Computed values

Within r²SCAN, Ni₂ScLa in #166 is found to have a colour CIELAB (L*) of 81, a colour CIELAB (a*) of 3, a colour CIELAB (b*) of 6 and a colour CIELAB (C*) of 7.

Mo₃Na₂Te₃O₁₆ in #5 was studied in r²SCAN, where its distance to the next valence band equals 0.50 eV.